DFT results

At the r²SCAN+rVV10 level, La4SiPSe2 (P2/m, no. 10) shows an abs. cross section per particle volume (small sphere in water, 400–700 nm) of 12 μm²/μm³ and an abs. cross section per particle volume (small sphere in water, 700–1350 nm) of 8.1 μm²/μm³.
At the r²SCAN+U level, AcFePuO6 (P312, no. 149) shows a spontaneous magnetization of 0.60 T.
At the r2SCAN meta-GGA level, Nb5Ga13 (Cmmm, no. 65) shows a Bader volume averaged over Nb sites of 15.7 Å^3 and a Bader volume averaged over Ga sites of 15.9 Å^3.
According to r2SCAN meta-GGA, Ba2Au6AlGe (Immm, no. 71) has a CIELAB lightness of 75, a redness (a*) of 2, a b* (CIELAB color) of 9 and a chroma C* of 9.
At the r²SCAN+rVV10 level, Cs2Tm2US6 (C2/m, no. 12) shows a distance between the nearest thulium and sulfur atoms of 2.70 angstrom, a distance between the nearest uranium and sulfur atoms of 2.71 angstrom and a distance between the nearest cesium and sulfur atoms of 3.47 angstrom.
According to r2SCAN meta-GGA, FrMn5Se8 (C2/m) has a ⟨q_Bader⟩(Fr) of 0.81 e, a ⟨q_Bader⟩(Mn) of 1.19 e and a ⟨q_Bader⟩(Se) of -0.84 e.
At the r²SCAN+rVV10 shifted to the HSE06 gap level, PdSeICl (P-1, no. 2) shows a computed onset energy in excess of the band gap Eg of 0.47 eV, a direct optical absorption onset E_onset at 10 μm⁻¹ of 2.02 eV, an α_direct at λ = 589 nm of 18 per μm and an ideal PCE at 0.5 μm absorber thickness (direct transitions only) of 20.3 %.
According to r²SCAN+rVV10, Ra2SeS (R-3m) has a Bader volume averaged over Ra sites of 32.9 Å^3, a Bader volume averaged over Se sites of 44.4 Å^3 and a Bader volume averaged over S sites of 39.7 Å^3.